r2SCAN+rVV10 gives methanol on the bare NiAl(110) surface (molecular adsorbate, areal density 1.08 nm⁻²) a d_min(O_ads-Al_surf) of 2.00 Å, a largest change in carbon-oxygen bond length on adsorption of 0.030 Å, a largest change in oxygen-hydrogen bond length on adsorption of 0.012 Å and a largest change in carbon-hydrogen bond length on adsorption of -0.008 Å.